First-principles data

crystal, symmetry, functional, result
GeSi₈C, #8, DFT-PBEsol, 589 nm reflectivity 39.69 %; n(589 nm) 4.375; optical extinction coefficient at a wavelength of 589 nm 0.352; n(193 nm) 1.088; optical extinction coefficient at a wavelength of 193 nm 2.782
H₂HgF₄, #12, r2SCAN+D3(BJ), wavenumber of the lowest-lying optical phonon at the Brillouin zone centre (negative if imaginary) 99.38 1/cm
LaScPtPdZn₄, #38, DFT (LDA), "near-Fermi-level density of states (DOS, window half-width ≈ 0.2 eV) 0.603 states/eV per atom"
Y₂Cr₃Al, #166, PBEsol+DMFT, calculated band gap 0.00 eV